Simulation summary

WCo (space group No. 123) was studied in r2SCAN with spin-orbit coupling, self-consistent, where its MAE per unit volume K in r2SCAN with self-consistent spin-orbit coupling equals 0.55 MJ/m³ and its MAE per magnetic atom (r2SCAN, self-consistent) equals 0.091 meV.